First-principles data

- Al$_4$AuPdCa$_2$ [Amm2], (010) slab, terminated by Al4AuPdCa2 over Al4AuPdCa2: r2SCAN Ca surface-atom displacement along the outward normal, referenced to the slab center 0.05 angstrom, Pd surface-atom displacement along the outward normal, referenced to the slab center -0.11 angstrom, Au surface-atom displacement along the outward normal, referenced to the slab center -0.08 angstrom, Al surface-atom displacement along the outward normal, referenced to the slab center -0.06 angstrom
- CuZn$_3$O$_9$P$_2$ [C2/m], (11$\bar{1}$) slab, terminated by O over O (out of ZnO), Zn (out of ZnO) and P: r2SCAN O surface-atom displacement along the outward normal, referenced to the slab center 0.02 angstrom
- Na$_3$GeTe$_3$ [P2$_1$/c], (011) slab, terminated by Na over Na: r2SCAN+rVV10 Na surface-atom displacement along the outward normal, referenced to the slab center -0.39 angstrom
- Zn$_4$AgLa$_5$ [P4/mmm], (105) slab, terminated by Zn4AgLa5 over Zn4AgLa5: r2SCAN La surface-atom displacement along the outward normal, referenced to the slab center -0.06 angstrom, Zn surface-atom displacement along the outward normal, referenced to the slab center -0.12 angstrom, Ag surface-atom displacement along the outward normal, referenced to the slab center -0.18 angstrom